Compound; Space group; System; Method; Remark; Result
Hf4Zr2FeAs2; Amm2; -; HSE06; -; calculated band gap E_g 0.00 eV
(11-20)-oriented hexagonal SrHSBr surface; P6_3mc; 7.0 Å film; PBEsol; -; E_surf 0.33 J/m²
monoclinic VMoNbS6; Cm; 2D slab, 1 layer; r2SCAN; doubtful: the gap is so narrow that the bands may be crossed or inverted; calculated direct band gap 0.199 eV
monoclinic Y2RhSn; P2_1/m; -; r²SCAN+D3(BJ); -; enthalpy of formation -0.88 eV per atom
monoclinic PdGa3Sn; P2_1/m; -; MS1; -; DOS within ~0.2 eV of E_F 0.321 states/eV per atom
tetragonal Sc2Rh4Pt2B; I4/mmm; -; r²SCAN+SOC; -; DOS within ~0.4 eV of E_F 0.624 states/eV per atom
TiPdSi2; P4/mmm; -; PBEsol; -; "elastic tensor component C33 234.3 GPa; elastic tensor component C44 30.56 GPa; ν_H 0.430"
tetragonal PdTi2Ge2; P4/mbm; -; PBEsol; -; calculated band gap E_g 0.00 eV